Calculated properties

## cubic FeCo(110) contact on orthorhombic MoO3(100)
r²SCAN+rVV10 with HSE06 band edges results
remark: this method failed a lab check: a barrier's change between two metals on one substrate
Schottky barrier to the conduction band: 0.23 eV
Schottky barrier to the valence band: 2.98 eV

## Cr–β-Ga2O3(010) interface
r²SCAN with HSE06 band edges results
remark: this method failed its lab check
Schottky barrier to the conduction band: 0.20 eV
Schottky barrier to the valence band: 3.99 eV

## ML SnSe2 supported on RhTe2
r²SCAN+rVV10 with HSE06 band edges results
remark: this method failed a lab check: a barrier's change between two contacts, against spectra
Schottky barrier to the conduction band: 0.137 eV
Schottky barrier to the valence band: 1.298 eV

## Rh2Sn on H-terminated diamond(111)
r²SCAN with HSE06 band edges results
remark: this method failed its lab check
Schottky barrier to the conduction band: 4.81 eV
Schottky barrier to the valence band: 0.48 eV

## V3Rh on ZnO(0001)
r²SCAN with HSE06 band edges results
remark: this method failed its lab check
Schottky barrier to the conduction band: -0.72 eV
Schottky barrier to the valence band: 3.22 eV

## TiB2–AlGaAs2(001) interface
r²SCAN with HSE06 band edges results
remark: this method failed a lab check: a barrier's change between two contacts on one III–V crystal; this method failed a lab check: a barrier's change between two nitrides or other such compounds on Si or Ge
Schottky barrier to the conduction band: 0.86 eV
Schottky barrier to the valence band: 0.88 eV

## Ta3Au–O-terminated diamond(100) interface
r²SCAN with HSE06 band edges results
remark: this method failed its lab check
Schottky barrier to the conduction band: 2.98 eV
Schottky barrier to the valence band: 2.31 eV

## tetragonal TiAl(101) contact on B1 CdO(100)
r²SCAN+rVV10 with HSE06 band edges results
remark: this method failed a lab check: a barrier's change between two metals on one substrate
Schottky barrier to the conduction band: -1.17 eV
Schottky barrier to the valence band: 2.05 eV

## cubic Co2MnSi(110) contact on tetragonal BaTiO3(110)
r²SCAN+rVV10 with HSE06 band edges results
remark: this method failed a lab check: a barrier's change between two metals on one substrate
Schottky barrier to the conduction band: 0.08 eV
Schottky barrier to the valence band: 3.21 eV

## tetragonal WSi2(001) contact on rhombohedral RbPrSe2(10-14)
r²SCAN+rVV10 with HSE06 band edges results
remark: this method failed a lab check: a barrier's change between two metals on one substrate; 4f levels left out
Schottky barrier to the conduction band: 0.77 eV
Schottky barrier to the valence band: 1.75 eV

## Ti3Ga–H-terminated diamond(110) interface
r²SCAN with HSE06 band edges results
remark: this method failed its lab check
Schottky barrier to the conduction band: 4.89 eV
Schottky barrier to the valence band: 0.40 eV

## VNi2Ga–AlGaAs2(001) interface
r²SCAN with HSE06 band edges results
remark: this method failed its lab check
Schottky barrier to the conduction band: 0.73 eV
Schottky barrier to the valence band: 1.01 eV